- La on Cu's site in amorphous Cu50Zr50, mean over sites: DFT-r2SCAN (remark: a learned potential made the glass) La magnetic moment 0 μ_B, nearest-neighbor distance of La 2.77 Å